Q: What does SCAN give for KIrS2 [R3m, #160] (uniaxial strain ∥ [0001]: +1.5%)?
A: The energy relative to the unstrained cell is 1.188 meV/atom and the uniaxial stress, positive in tension is 1.315 GPa.

Q: What does r²SCAN give for scheelite-type zirconium germanate (+0.75% biaxial strain parallel to (001))?
A: The theoretical smallest direct gap is 4.595 eV.

Task: estimate the WC result for Mn3Pt2 [P4/mmm, #123] (uniaxial strain ∥ [100]: +1%) (remark: not the ground state; doubtful).
Answer: density of states within about 0.2 eV of the Fermi level 0.700 states/eV per atom, spin polarisation near the Fermi level 11.07 % and largest spin moment on one atom 3.845 μB

Q: What does r²SCAN give for Ta2GaC [R-3m]?
A: The energy of formation is -0.5 eV per atom.